Calculated properties

crystal	case	functional	remark	binding energy of the Ru 3d5/2 photoemission line (zero at the Fermi level, calibrated using one measured line) [eV]	ruthenium 3d5/2 core-electron binding energy shift (ΔCEBE) from the same level in the substrate [eV]
adsorbate-free Ru(0001)	surface Ru atom (bonded to 9 Ru, and to W of the adsorbate; 0.1 Å above the adsorbate-free surface's top heavy atom; one of 2 alike) beside the adsorbed product of the step WF4* → WF3* + F* (earlier: WF6 dissociates at its bond to F, then the fragment gives F to the face), θ = 0.99 nm⁻²	PBEsol ΔSCF on r²SCAN+rVV10 geometries	its lab check passed, but had no case like this; the product may have lower forms	279.70	-0.30